| compound | symmetry | system | theory | remark | result |
|---|---|---|---|---|---|
| La2Mn2Al2C | C2/m | spins ferromagnetic | DFT-PBEsol | - | volume 18.9 Å^3/atom |
| C3H3BrN2S3 | P2_1/m, #11 | - | r2SCAN+D3(BJ) | - | reciprocal of the direction-averaged inverse hole effective mass 2.559 m0 |
| Cr2Ge4SeTe5 | C2/m, #12 | - | DFT-PBEsol | - | DOS within ~0.4 eV of EF 0.321 states/eV per atom; spin polarization near EF 82.92 %; max. atomic spin moment ms 3.364 μB |
| HfVS2Se2 | P-3m1 | - | rVV10 | - | C13 12.56 GPa; C33 45.14 GPa; C44 12.14 GPa; max. atomic spin moment ms 1.182 μB; Hill-averaged Poisson ratio 0.246 |
| Mg4SeSTe2 | C2, #5 | - | DFT-r2SCAN | - | volume 28.6 Å^3/atom |
| HfPtS4 | C2/m, #12 | - | DFT (LDA) | - | theoretical minimum vertical band gap 0.705 eV |
| C4H16Cl6N2Pt | Immm, #71 | -1.6% [100] uniaxial strain | WC | doubtful | reciprocal of the direction-averaged inverse hole effective mass 4.751 m0 |
| Y3AlTe6 | R-3, #148 | at a pressure of 2 GPa | DFT-r2SCAN | - | volume 31.2 Å^3/atom |
| TaTi3Al8 | Cm, #8 | - | DFT-r2SCAN | - | formation enthalpy -0.44 eV/atom |
| C13H10N4S5 | C2, #5 | at a pressure of 1 GPa | r2SCAN+D3(BJ) | - | unit-cell parameter a 20.05 Å; cell parameter along the b axis 5.553 Å; length of lattice vector c 6.627 Å; mass per unit volume 1.740 g cm⁻³; nearest-neighbor distance averaged over all atoms 1.233 Å; minimum first-shell distance around N 1.019 Å |
| NbRu3O8 | C2/m, #12 | - | revTPSS | - | DOS within ~0.4 eV of EF 0.691 states/eV per atom |
| Mn3Pd5 | P2/m | - | DFT-PBEsol | - | unit-cell parameter a 5.400 Å; cell parameter along the b axis 3.884 Å; length of lattice vector c 5.401 Å; mass per unit volume 10.23 g cm⁻³; nearest-neighbor distance averaged over all atoms 2.665 Å; conventional unit-cell parameter β 92.50 ° |
| B4NP2As | P3m1, #156 | at a pressure of 5 GPa | optB88-vdW | - | volume 10.6 Å^3/atom |
| CrAs2 | Pnn2 | - | DFT-r2SCAN | - | formation enthalpy -0.28 eV/atom |
| Sc4SeO2 | R-3m, #166 | - | DFT-r2SCAN | - | volume 15.6 Å^3/atom |
| Ca2Zn2S3Se | P3m1, #156 | - | DFT-PBEsol | - | mass per unit volume 3.161 g cm⁻³; nearest-neighbor distance averaged over all atoms 2.426 Å; unit-cell parameter a 4.125 Å; length of lattice vector c 13.76 Å; mean distance between the calcium site and the 4 closest atoms 2.656 Å |